{"formula": "melt-quenched amorphous 67.5SiO2–32.5Al2O3 (mol%)", "xc": "r2SCAN", "remark": "a learned potential made the glass", "static relative permittivity εr": 5.738}
{"formula": "melt-quenched amorphous 40.8La2O3–59.2SiO2 (mol%)", "xc": "r2SCAN+rVV10", "remark": "a learned potential made the glass", "harmonic lattice specific heat CV at 100 K [J/(g K)]": 0.192, "harmonic lattice specific heat CV at 150 K [J/(g K)]": 0.272, "harmonic lattice specific heat CV at 200 K [J/(g K)]": 0.331, "harmonic lattice specific heat CV at 250 K [J/(g K)]": 0.376, "harmonic lattice specific heat CV at room temperature [J/(g K)]": 0.410, "harmonic lattice specific heat CV at 400 K [J/(g K)]": 0.458}